DFT results

HSE06 on r2SCAN geometries gives an In atom (bonded to 6 O; 3.04 Å from the defect) at interstitial H (charge -1; as a hydroxyl; nearest metals Ga at 2.3 Å, Ga at 2.6 Å, In at 2.9 Å, Ga at 2.9 Å and Zn at 3.0 Å) in amorphous InGaZnO4 cooled from the melt at 270 K/ps (remark: such values missed their lab check, which had only other elements; a learned potential made the glass; metals trap two of the electrons, and in HSE06 such forms are almost never as stable as charge +1; includes a lasting rearrangement of the glass) a ¹¹⁵In nuclear quadrupole coupling constant (C_Q) of 176 MHz.
HSE06 on r2SCAN geometries gives an In atom (bonded to 6 O at 2.14 to 2.45 Å) in amorphous In-Ga-Zn oxide (In:Ga:Zn = 5:1:3) (defect-free, quenched sample 4) (remark: such values missed their lab check, which had only other elements; a learned potential made the glass) a ¹¹⁵In nuclear quadrupole coupling constant (C_Q) of -89 MHz.
HSE06 on r2SCAN geometries gives an In atom (bonded to 5 O at 2.07 to 2.26 Å) in amorphous indium gallium zinc oxide with an atomic ratio of In:Ga:Zn = 3:1:1 (defect-free, quenched sample 2) (remark: such values missed their lab check, which had only other elements; a learned potential made the glass) a ¹¹⁵In nuclear quadrupole coupling constant (C_Q) of -163 MHz.
DFT (r2SCAN) predicts that an In atom (bonded to 5 O and 1 H; to 5 O without the defect; 1.92 Å from the defect) at interstitial H (charge -1; as H on metal; nearest metals In at 1.8 Å, In at 1.9 Å, Ga at 2.8 Å, Ga at 3.2 Å and In at 3.5 Å) in In-Ga-O in the amorphous phase (In:Ga at. ratio 3:1) (remark: such values missed their lab check, which had only other elements; a learned potential made the glass; usually not the lowest form at this charge) has a ¹¹⁵In nuclear quadrupole coupling constant (C_Q) of 303 MHz and an electric-field-gradient (EFG) asymmetry η of 0.52.
DFT (r2SCAN) predicts that an In atom (bonded to 4 O; to 5 O without the defect; 2.48 Å from the defect) at an O vacancy (charge 0; the missing O was bonded to 3 In; nearest metals In at 1.8 Å, In at 1.8 Å, In at 2.5 Å, In at 3.4 Å and In at 3.7 Å) in amorphous In2O3 (remark: such values missed their lab check, which had only other elements; a learned potential made the glass) has a ¹¹⁵In nuclear quadrupole coupling constant (C_Q) of 345 MHz and an electric-field-gradient (EFG) asymmetry η of 0.59.
DFT (r2SCAN) predicts that an In atom (bonded to 6 O at 2.05 to 2.60 Å) in amorphous indium gallium zinc oxide with an atomic ratio of In:Ga:Zn = 2:2:1 (defect-free, quenched sample 3) (remark: such values missed their lab check, which had only other elements; a learned potential made the glass) has a ¹¹⁵In nuclear quadrupole coupling constant (C_Q) of -265 MHz and an electric-field-gradient (EFG) asymmetry η of 0.65.
HSE06 on r2SCAN geometries predicts that an In atom (bonded to 5 O at 2.04 to 2.33 Å) in amorphous indium gallium zinc oxide with an atomic ratio of In:Ga:Zn = 10:1:1 (defect-free, quenched sample 4) (remark: such values missed their lab check, which had only other elements; a learned potential made the glass) has a ¹¹⁵In nuclear quadrupole coupling constant (C_Q) of 186 MHz.
HSE06 on r2SCAN geometries gives an In atom (bonded to 5 O at 2.12 to 2.24 Å) in In-Zn-O in the amorphous phase (In:Zn at. ratio 1:3) (defect-free, quenched sample 4) (remark: such values missed their lab check, which had only other elements; a learned potential made the glass; the sign means little, as η is near 1) a ¹¹⁵In nuclear quadrupole coupling constant (C_Q) of -170 MHz.
HSE06 on r2SCAN geometries predicts that an In atom (bonded to 5 O; 3.50 Å from the defect) at interstitial H (charge -1; as a hydroxyl; nearest metals In at 2.6 Å, In at 2.7 Å, In at 3.0 Å, Zn at 3.0 Å and In at 3.2 Å) in amorphous In-Ga-Zn oxide (In:Ga:Zn = 4:2:3) (remark: such values missed their lab check, which had only other elements; a learned potential made the glass; metals trap two of the electrons, and in HSE06 such forms are almost never as stable as charge +1) has a ¹¹⁵In nuclear quadrupole coupling constant (C_Q) of 328 MHz.
LAK on r2SCAN geometries predicts that an In atom (bonded to 5 O at 2.10 to 2.15 Å) in In-Ga-O in the amorphous phase (In:Ga at. ratio 1:1) (defect-free, quenched sample 2) (remark: such values missed their lab check, which had only other elements; a learned potential made the glass) has a ¹¹⁵In nuclear quadrupole coupling constant (C_Q) of -154 MHz.
DFT (r2SCAN) gives an In atom (bonded to 5 O; 3.62 Å from the defect) at an O vacancy holding two H (charge 0; as two H on metals; the missing O was bonded to 3 In and 1 Zn; nearest metals In at 2.1 Å, In at 2.1 Å, In at 2.1 Å, In at 3.3 Å and In at 3.8 Å) in amorphous indium gallium zinc oxide with an atomic ratio of In:Ga:Zn = 4:1:1 (remark: such values missed their lab check, which had only other elements; a learned potential made the glass; includes a lasting rearrangement of the glass) a ¹¹⁵In nuclear quadrupole coupling constant (C_Q) of 180 MHz and an electric-field-gradient (EFG) asymmetry η of 0.71.
LAK on r2SCAN geometries predicts that an In atom (bonded to 5 O; 3.89 Å from the defect) at an O vacancy (charge +2; the missing O was bonded to 1 Ga and 3 Zn; nearest metals Ga at 1.8 Å, Zn at 2.0 Å, Zn at 2.2 Å, Zn at 2.7 Å and In at 3.6 Å) in amorphous indium gallium zinc oxide with an atomic ratio of In:Ga:Zn = 2:1:2 (remark: such values missed their lab check, which had only other elements; a learned potential made the glass; the sign means little, as η is near 1) has a ¹¹⁵In nuclear quadrupole coupling constant (C_Q) of -245 MHz.